First-principles data

According to r²SCAN ΔSCF, W on Ga's site in zinc-blende GaAs (F-43m) (charge -1, atom: As with 1 W at 2.43 Å and 3 Ga at 2.46 Å, 2.4 Å from the defect) (remark: such values missed their lab check; one k-point can split like atoms by about 0.3 eV) has an As 3d core-level shift relative to the perfect crystal of -0.55 eV, an As 3d initial-state CLS vs. defect-free bulk of -0.51 eV and a final-state relaxation contribution to the As 3d BE shift from the perfect-lattice value of -0.04 eV.